Calculated properties

compound & space group & theory & static relative permittivity \\
\hline
CsRbO2 & Imm2 & GGA-PBEsol & 7.0 \\